Computed values

When an O atom (bonded to 1 In and 2 Zn; to 1 In and 3 Zn without the defect; 3.57 Å from the defect) at interstitial H (charge -1; as a hydroxyl; nearest metals Ga at 2.3 Å, Zn at 2.5 Å, Zn at 2.6 Å, In at 3.0 Å and Zn at 3.1 Å) in amorphous InGaZnO4 quenched at 3 K/ps is calculated with HSE06 on r2SCAN geometries (remark: such values missed their lab check; a learned potential made the glass; it may ionize in a larger cell; metals trap two of the electrons, and in HSE06 such forms are almost never as stable as charge +1), the C_Q (e²qQ/h) of ¹⁷O is 3.39 MHz.